DFT results

Task: estimate the LDA on r²SCAN+rVV10 geometries result for an unsupported 6-cation-layer (111) slab cleaved from ferroelectric o-ZrO2 (Pca21) (polar c axis, 1×2 cell, 2 OH⁻ on the P+ face and 2 H⁺ on the P− face, 2 La_Zr + 1 V_O per 92 Å² cell, La in the outermost cation layer of the P+ face) (remark: the same calculation in r2SCAN+rVV10 missed its lab check).
Answer: segregation energy from the film's middle (negative if favorable) -2.009 eV per La

Task: estimate the r²SCAN on r²SCAN+rVV10 geometries result for an unsupported 6-cation-layer Hf0.5Zr0.5O2 (001) slab cleaved from the monoclinic P21/c phase (Hf and Zr in alternate planes, 2×1 cell, bare, doped with 1 La for Hf and 1 F for O per 53 Å² cell, dopants in the second cation layer at the face with the lower vacuum level before doping) (remark: the same calculation in r2SCAN+rVV10 missed its lab check).
Answer: segregation energy from the film's middle (negative if favorable) -0.292 eV per La

Q: What does r²SCAN+rVV10 give for an unsupported 6-cation-layer (100) slab cleaved from ferroelectric o-HfO2 (Pca21) (spontaneous polarization along c, 1×2 cell, bare surfaces, co-doped with 1 La (on Hf) and 1 F (on O) per 51 Å², dopants in the subsurface (second) cation plane) (remark: this method missed its lab check)?
A: The segregation energy from the film's middle (negative if favorable) is -0.356 eV per La.

Task: estimate the LDA on r²SCAN+rVV10 geometries result for a free-standing α-Al2O3(0001) slab (corundum, R-3c) with 7 cation layers (indexed on a 4.8 × 4.8 × 13.0 Å cell, 2×2 supercell, clean, 1 La substituting for Al per 78 Å² cell in the second cation layer) (remark: the same calculation in r2SCAN+rVV10 missed its lab check).
Answer: segregation energy from the film's middle (negative if favorable) -0.867 eV per La